## amorphous SiO2 with 4.1 Si-CH3 per nm², C atom (bonded to 2 N, and to Si of the surface) of intact adsorbed 1,3-dimethylimidazol-2-ylidene, coverage 0.69 per nm²
HSE06 ΔSCF on r2SCAN+rVV10 geometries results
remark: its lab check passed, but had no case like this; one small patch, and a learned potential made the glass
EB(C 1s) (adsorbate-free surface E_vac = 0, calibrated to one experimental line): 291.61 eV